First-principles data

formula & symmetry & case & theory & remark & result \\
\hline
Zr2B(11-20) surface & R3m, #160 & slab thickness = 4.8 Å & r2SCAN & doubtful: the cells may differ in a second way, such as a distortion that only some of them made, so their differences needn't come from the stated change & density of states N(E) averaged over approximately EF ± 0.2 eV 1.031 states/eV per atom \\
Ba2PtCuZn6 & R-3m & (11-20) surface, 9.9 Å film & LDA & - & density of states N(E) averaged over approximately EF ± 0.2 eV 0.456 states/eV per atom \\
EuIrSn2(001) surface & Cmcm, #63 & slab thickness = 7.5 Å & HSE06 & - & density of states N(E) averaged over approximately EF ± 0.2 eV 0.428 states/eV per atom; near-EF spin polarization 10.23 %; maximum site-projected spin moment 6.936 μB \\
TiPtAu(110) surface & P4/nmm, #129 & slab thickness = 9.5 Å & HSE06 & doubtful & density of states N(E) averaged over approximately EF ± 0.2 eV 0.447 states/eV per atom \\
Co3Zn2Ge2 & - & (0001) thin film, approximately 13 Å thick, indexed in the ordered unit cell, with Hg on the outermost Zn sites & HSE06 & - & density of states N(E) averaged over approximately EF ± 0.2 eV 0.377 states/eV per atom \\
MgNi2In(10-10) surface & P6_3/mmc, #194 & slab thickness = 7.4 Å & HSE06 & doubtful & density of states N(E) averaged over approximately EF ± 0.2 eV 0.486 states/eV per atom \\
CoNi2Cu5 & R3m & (11-20) surface, 6.2 Å film & r2SCAN+rVV10 & - & density of states N(E) averaged over approximately EF ± 0.2 eV 0.542 states/eV per atom; near-EF spin polarization -46.95 %; maximum site-projected spin moment 2.146 μB \\
TaRh2Al & I4/mmm & (100) surface, 6.1 Å film & mBEEF & - & density of states N(E) averaged over approximately EF ± 0.2 eV 0.825 states/eV per atom \\
RuB (ruthenium monoboride) & Immm, #71 & (010) surface plane, slab thickness = 4.9 Å & r2SCAN+SOC & - & density of states N(E) averaged over approximately EF ± 0.2 eV 0.699 states/eV per atom \\
Sc4ZrCu5 & P4/mmm, #123 & - & HSE06 & - & density of states N(E) averaged over approximately EF ± 0.2 eV 0.607 states/eV per atom \\
Y2ZrCo2(100) surface & Immm, #71 & slab thickness = 3.8 Å & HSE06 & - & density of states N(E) averaged over approximately EF ± 0.2 eV 0.397 states/eV per atom \\
MgSc3Ni2 & P4/mmm & - & r2SCAN+rVV10 & - & density of states N(E) averaged over approximately EF ± 0.2 eV 0.667 states/eV per atom \\
PtNiCu2Al6 & Cm, #8 & - & HSE06 & - & density of states N(E) averaged over approximately EF ± 0.2 eV 0.159 states/eV per atom \\
Fe3Sn(10-10) surface & P6_3/mmc, #194 & slab thickness = 4.6 Å & PBEsol & - & density of states N(E) averaged over approximately EF ± 0.2 eV 0.893 states/eV per atom; near-EF spin polarization -31.28 %; maximum site-projected spin moment 2.508 μB \\
CaScTiPt2(100) surface & I-4m2, #119 & slab thickness = 6.6 Å & HISS & - & density of states N(E) averaged over approximately EF ± 0.2 eV 0.695 states/eV per atom \\
YScSi & I4/mmm & (100) surface, 6.3 Å film & PBEsol & - & density of states N(E) averaged over approximately EF ± 0.2 eV 1.446 states/eV per atom \\
UPAs(100) surface & P4/nmm, #129 & slab thickness = 7.6 Å & PBEsol & - & density of states N(E) averaged over approximately EF ± 0.2 eV 1.517 states/eV per atom; near-EF spin polarization 68.80 %; maximum site-projected spin moment 1.342 μB \\
AgInSn2 & P4/mmm & (110) surface, 9.3 Å film & PBEsol & - & density of states N(E) averaged over approximately EF ± 0.2 eV 0.434 states/eV per atom \\
MgZr2Mo & P4/mmm, #123 & - & r2SCAN+SOC & - & density of states N(E) averaged over approximately EF ± 0.2 eV 0.901 states/eV per atom; average Fermi velocity 3.293 10⁵ m/s \\
Ta3Pt4(110) surface & I4/mmm, #139 & slab thickness = 9.5 Å & PBEsol & - & density of states N(E) averaged over approximately EF ± 0.2 eV 0.610 states/eV per atom \\
Co3Pt4Cu & P4/mmm & (110) surface, 7.6 Å film & r2SCAN+rVV10 & - & density of states N(E) averaged over approximately EF ± 0.2 eV 0.820 states/eV per atom; near-EF spin polarization -48.18 %; maximum site-projected spin moment 2.271 μB \\
SrPt2InSb & P21/m & (100) surface, 9.4 Å film & r2SCAN & - & density of states N(E) averaged over approximately EF ± 0.2 eV 0.447 states/eV per atom \\
PdAu4In & - & (100) thin film, approximately 9 Å thick, indexed in the ordered unit cell, with Ag on the outermost Au sites & HSE06 & doubtful & density of states N(E) averaged over approximately EF ± 0.2 eV 0.384 states/eV per atom \\
SnTiNb2S8 & C2, #5 & nanosheet, 2-layer stack & LDA & - & density of states N(E) averaged over approximately EF ± 0.2 eV 0.415 states/eV per atom \\